{"compound": "monoclinic HfO₂", "system": "substitutional Y impurity at the Hf site adjacent to a H interstitial, charge +1, spin 1/2, about C1 symmetry, nucleus: O with 3 Hf at 2.05 to 2.14 Å, 2.68 Å from the atom with the most spin", "method": "r²SCAN on HSE06 geometries", "¹⁷O quadrupole coupling constant [MHz]": -0.46, "net unpaired spin inside the atomic Voronoi polyhedron [electrons]": 0.042}